DFT results

compound & case & method & remark & result \\
\hline
monoclinic HfO2(-111), bare & reaction MgCp2 → Mg(C5H5)* + C5H5* (dissociative adsorption), simulation box cross-sectional area: 1.31 nm2 & HSE06-D3(BJ)//r2SCAN+rVV10 & - & computed HOMO–LUMO gap of the thin slab before reaction (including surface states) 5.62 eV; E_HOMO (slab, vs. vacuum, before reaction) -7.55 eV; lowest unoccupied orbital energy of the unreacted slab on the vacuum scale -1.94 eV; computed E_gap (thin slab, incl. surface states, products adsorbed) 3.95 eV \\
α-cristobalite SiO2(101) surface with 4.9 single silanol groups per nm² & band of the wag of CH2 bonded to C and N (mixed with the umbrella of CH3 bonded to C; the lower in wavenumber of 2 such; one mode per cell) at the reacting site after the step O-H* + SiMe3(NEt2) → O-SiMe2(NEt2)* + CH4, computational cell 1.6 nm² in area & rev-vdW-DF2 & not checked against measurements; the product may have lower forms & integrated IR absorption intensity per cell, polarised along the surface normal 2.7 km/mol \\